DFT results

compound; case; functional; remark; E_seg,min (bulk interstitial reference in NiAl, negative = bound) [eV]
carbon atom occupying an interstitial hole at the Σ3 (111)[1-10] symmetric tilt CSL boundary in CsCl-structure NiAl; areal solute density 1/0.57 nm⁻²; r²SCAN; not checked against measurements; -1.32